When orthorhombic Cr₅O₁₂ (Pbcn) (element: Li) is calculated with r²SCAN+U, the V_avg for Li intercalation is 3.26 V and the gravimetric capacity when filled with Li is 115 mAh/g.

When monoclinic CoVO₃(PO₄) (P2₁) (element: Li) is calculated with r²SCAN+U, the V_avg for Li intercalation is 5.48 V and the gravimetric capacity when filled with Li is 103 mAh/g.

We ran r²SCAN+U on rhombohedral MgCoF₆ (R3̄) (element: Li) and found that its V_avg for Li intercalation is 6.07 V and its gravimetric capacity when filled with Li is 131 mAh/g.

When triclinic ferrous niobate (FeNb₂O₆) (P1) (element: Li) is calculated with r²SCAN+U, the V_avg for Li intercalation is 1.81 V.

We ran r²SCAN+U on monoclinic vanadium(IV) fluoride (VF₄) (P2₁/c) (element: Li) and found that its V_avg for Li intercalation is 4.32 V and its gravimetric capacity when filled with Li is 200 mAh/g.

When CaMnF6 (R-3) (element: Li) is calculated with r²SCAN+U, the V_avg for Li intercalation is 4.26 V and the gravimetric capacity when filled with Li is 124 mAh/g.

We ran r²SCAN+U on monoclinic vanadyl arsenate (VO(AsO₄)) (Cc) (element: Li) and found that its V_avg for Li intercalation is 3.73 V and its gravimetric capacity when filled with Li is 126 mAh/g.

When CuGaF6 (P42nm) (element: Li) is calculated with r²SCAN, the V_avg for Li intercalation is 5.58 V and the gravimetric capacity when filled with Li is 105 mAh/g.

We ran r²SCAN on Cu2IO6 (P42/mnm) (element: Li) and found that its V_avg for Li intercalation is 3.22 V and its gravimetric capacity when filled with Li is 75 mAh/g.

When CuSO4 (Cmcm) (element: Li) is calculated with r²SCAN, the V_avg for Li intercalation is 3.05 V and the gravimetric capacity when filled with Li is 82 mAh/g.

We ran r²SCAN+U on rhombohedral Cu₂Ni₃O₈ (R3̄m) (element: Li) and found that its V_avg for Li intercalation is 4.57 V and its gravimetric capacity when filled with Li is 61 mAh/g.

When CoCrVO7 (P1) (element: Li) is calculated with r²SCAN, the V_avg for Li intercalation is 4.00 V and the gravimetric capacity when filled with Li is 95 mAh/g.

We ran r²SCAN+U+rVV10 on monoclinic V₂O₂(SO₄)₃ (C2) (element: Li) and found that its V_avg for Li intercalation is 4.66 V and its gravimetric capacity when filled with Li is 62 mAh/g.

When gamma-manganese(IV) oxide (C2/m) (element: Li) is calculated with r²SCAN+U, the V_avg for Li intercalation is 3.39 V and the gravimetric capacity when filled with Li is 100 mAh/g.

When orthorhombic manganese(IV) fluoride (MnF₄) (Pmmn) (element: Li) is calculated with r²SCAN+U, the V_avg for Li intercalation is 5.67 V and the gravimetric capacity when filled with Li is 100 mAh/g.

We ran r²SCAN on LiTi2O4 (Imm2) (element: Li) and found that its V_avg for Li intercalation is 1.53 V.